C54 TiSi2 with Mg substituted on Ti sites at the (011) twin boundary, one solute atom per 1.13 nm², with a the shortest axis and c the longest | DFT-r2SCAN (remark: not checked against measurements) | lowest segregation energy, referenced to a substitutional site in bulk TiSi2 (negative values favour segregation) -0.70 eV